Calculated properties

Q: What does r²SCAN+rVV10 give for the reconstructed clean β-Ga2O3(010) surface after adsorption of 7.3 HCl molecules per nm² (1.37 nm² cell) (remark: a rebuilt layer, which a real surface needn't reach; from a provisional projection)?
A: The mean H-O ICOHP for added H bonded to 1 O is -9.03 eV and the ⟨ICOBI⟩(H–O), added H, CN_O = 1 is 0.74.

Task: estimate the r²SCAN+rVV10 result for a rearranged configuration of clean monoclinic HfO2(001) after HF adsorption at 11.4 molecules/nm² (1.05 nm² cell) (remark: a rebuilt layer, which a real surface needn't reach; from a provisional projection).
Answer: mean H-O ICOHP for added H bonded to 1 O -9.23 eV and ⟨ICOBI⟩(H–O), added H, CN_O = 1 0.75

Q: What does r²SCAN+rVV10 give for hydroxylated rutile SnO2(110), with 4.7 terminal OH and 4.7 bridging OH per nm², after adsorbing 4.7 HF per nm² (1.29 nm² cell) (remark: from a provisional projection; sensitive to the slab's thickness)?
A: The mean H-O ICOHP for added H bonded to 1 O is -9.23 eV and the ⟨ICOBI⟩(H–O), added H, CN_O = 1 is 0.79.

Task: estimate the r²SCAN+rVV10 result for initially bare α-MoO3(010), after adsorbing 7.0 HF per nm² (1.29 nm² cell) (remark: a rebuilt layer, which a real surface needn't reach; from a provisional projection; the slab may be too thin).
Answer: mean H-O ICOHP for added H bonded to 1 O -8.91 eV and ⟨ICOBI⟩(H–O), added H, CN_O = 1 0.70

Q: What does r²SCAN+rVV10 give for the initially clean wurtzite ZnO(10-10) surface after adsorption of 0.7 HF molecules per nm² (1.34 nm² cell) (remark: from a provisional projection)?
A: The mean H-O ICOHP for added H bonded to 1 O is -9.34 eV and the ⟨ICOBI⟩(H–O), added H, CN_O = 1 is 0.80.

Task: estimate the r²SCAN+rVV10 result for hydroxylated cubic bixbyite In2O3(111) (initial bridging OH density 3.4 nm⁻²) at an adsorbed HF coverage of 2.3 nm⁻² (1.78 nm² cell) (remark: a rebuilt layer, which a real surface needn't reach; from a provisional projection).
Answer: mean H-O ICOHP for added H bonded to 1 O -9.12 eV and ⟨ICOBI⟩(H–O), added H, CN_O = 1 0.75

Q: What does r²SCAN+rVV10 give for OH-terminated a-SiO2 with 5.5 HF/nm² adsorbed (rearranged structure) (1.45 nm² cell) (remark: a rebuilt layer, which a real surface needn't reach; from a provisional projection; one patch of a glass that a learned potential made)?
A: The mean H-O ICOHP for added H bonded to 1 O is -8.75 eV and the ⟨ICOBI⟩(H–O), added H, CN_O = 1 is 0.69.

Q: What does r²SCAN+rVV10 give for anatase TiO2(101) with 3.4 HBr per nm² adsorbed on the clean surface (1.16 nm² cell) (remark: from a provisional projection)?
A: The mean H-O ICOHP for added H bonded to 1 O is -9.16 eV and the ⟨ICOBI⟩(H–O), added H, CN_O = 1 is 0.75.